Th3Si2 in P4/mbm, (100) surface | r2SCAN | surface energy 1.52 J/m2
FeCo in Fd-3m | r2SCAN | shear modulus 110 GPa | Young's modulus 279 GPa
Ag2CdZn3Ga2S8 in P1 | Boltzmann equation in the hybrid HSE06 | share of the lattice thermal conductivity that is tunnelling between modes at 300 K by the Boltzmann equation in HSE06 3.20 % | ratio of the best direction's lattice thermal conductivity to the worst's at 300 K by the Boltzmann equation in HSE06 1.09 | lattice thermal conductivity in its worst direction at 300 K by the Boltzmann equation in HSE06 3.72 W/(m K) | mean width of the phonons, as a share of their frequency, at 300 K by the Boltzmann equation in HSE06 2.06 % | mean lattice thermal conductivity in HSE06 at 300 K 3.9 W/(m K)
La2SnTe in I4_1/amd, temperature: 300, grain: 20, mass of: Te, mass: 79.0 | Boltzmann equation in the hybrid HSE06, with Te's mass set to 79 (remark: without scattering by electrons; metallic, and in good metals electrons carry most of the heat; the lattice part leaves out scattering by electrons, so may be too high) | mean lattice thermal conductivity at 300 K by the Boltzmann equation in HSE06, with one element's mass changed 15.02 W/(m K) | lattice thermal conductivity in its best direction at 300 K by the Boltzmann equation in HSE06, with one element's mass changed 16.97 W/(m K) | lattice thermal conductivity in its worst direction at 300 K by the Boltzmann equation in HSE06, with one element's mass changed 11.12 W/(m K) | ratio of the best direction's lattice thermal conductivity to the worst's at 300 K by the Boltzmann equation in HSE06, with one element's mass changed 1.53 | mean lattice thermal conductivity with one isotope of each element at 300 K by the Boltzmann equation in HSE06, with one element's mass changed 15.34 W/(m K) | lattice thermal conductivity along a at 300 K by the Boltzmann equation in HSE06, with one element's mass changed 16.97 W/(m K)
LiPu4Ir3 in I4/mcm | Meep, on r2SCAN | wire-grid extinction ratio at 193 nm 14.7 dB | wire-grid transmittance at 193 nm 30 %
ScZr3N4 in R-3m | r2SCAN, from the Fermi surface | mean plasma frequency 6.66 eV
Ruddlesden–Popper Ba3Zr2O7 | HSE06 | calculated least direct gap 4.85 eV | calculated band gap with spin-orbit coupling 4.68 eV
BaGa2B2O7 in Cmcm | HSE06 | calculated least direct gap 6.06 eV